DFT results

rev-vdW-DF2 with HSE06 band edges gives Sr on Al's site in zinc-blende AlP (F-43m) (with the pure elements as reservoirs) (remark: not converged with the cell's size; not checked against measurements) a formation energy with Fermi level in mid gap of 2.01 eV and a most stable charge with Fermi level in mid gap of -1 e. r2SCAN with HSE06 band edges predicts that Ir substituting for Ti in rhombohedral BaTiO₃ (in the growth that favours it most, with chemical potentials relative to the elements of 0 eV for Ir and -7.78 eV for Ti) (remark: not checked against measurements) has a formation energy with Fermi level in mid gap of 0.28 eV. r2SCAN with HSE06 band edges gives Cd substituting for Ga in cubic Ga₇AlAs₈ (F4̄3m, No. 216) (an ordered alloy, on the 24g site with 4 As neighbours at a mean 2.46 Å, with the pure elements as reservoirs) (remark: not checked against measurements) a formation energy with Fermi level in mid gap of 0.87 eV and a most stable charge with Fermi level in mid gap of -1 e. rev-vdW-DF2 with HSE06 band edges gives vanadium (V, which isn't a vacancy) on Y's site in YAl3N4 (Cm) (an ordered alloy, with the pure elements as reservoirs) (remark: not checked against measurements) a formation energy with Fermi level in mid gap of -0.13 eV and a most stable charge with Fermi level in mid gap of 1 e. rev-vdW-DF2 with HSE06 band edges gives Er on Al's site in α-AlF3 (R-3c) (with the pure elements as reservoirs) (remark: not converged with the cell's size; the guest's 4f shell is frozen; not checked against measurements) a formation energy with Fermi level in mid gap of -0.74 eV and a most stable charge with Fermi level in mid gap of 0.00 e. rev-vdW-DF2 with HSE06 band edges predicts that Pt on In's site in wurtzite InN (P63mc) (with the pure elements as reservoirs) (remark: an unsure finite-size correction; a lower state may be missing; not checked against measurements) has a formation energy with Fermi level in mid gap of 2.72 eV and a most stable charge with Fermi level in mid gap of 3 e. r2SCAN+rVV10 with HSE06 band edges predicts that Ba substituting for Al in tetragonal Al₂SbAs (P4̄m2, No. 115) (an ordered alloy, with the pure elements as reservoirs) (remark: not converged with the cell's size; not checked against measurements) has a formation energy with Fermi level in mid gap of 1.08 eV and a most stable charge with Fermi level in mid gap of 0.00 e. rev-vdW-DF2 with HSE06 band edges predicts that Mn on In's site in zinc-blende InSb (F-43m) (with the pure elements as reservoirs) (remark: an unsure finite-size correction; not checked against measurements) has a formation energy with Fermi level in mid gap of 1.10 eV and a most stable charge with Fermi level in mid gap of -1 e.